Calculated properties

| Crystal | Space group | System | Theory | Remark | Work function Φ [eV] |
|---|---|---|---|---|---|
| Sr3Cu2Ga7 | C2/m | (100) surface, 13.7 Å film | r2SCAN | - | 3.1 |
| Nb-V-Mo compound Nb8V2Mo | - | (100)-oriented slab, around 8 Å in thickness, indices relative to the ordered structure's axes, outermost V exchanged for Ta | optB88-vdW | - | 4.1 |
| CeCrS3 | Pnma | (010) surface, 3.7 Å film | MS0 | - | 5.1 |
| tetragonal lanthanum tin oxide (La2SnO) | P4/nmm, No. 129 | (001) face, 9.2 Å slab | r2SCAN | doubtful | 3.2 |
| Hf3Rh2PdGaAl2 | Amm2 | (010) surface, 12.4 Å film | TASK | - | 3.8 |
| RuCo5Al6 | Cmmm | (010) surface, 18.1 Å film | BEEF-vdW | - | 5.0 |
| (110) monoclinic Pt3S2Se2Te2 surface | C2/m, No. 12 | 11.0 Å slab | BEEF-vdW | - | 5.5 |
| hexagonal magnesium scandium gold silicide (MgScAu2Si2) | P-6m2, No. 187 | (11-20) face, 8.4 Å slab | TM | - | 4.3 |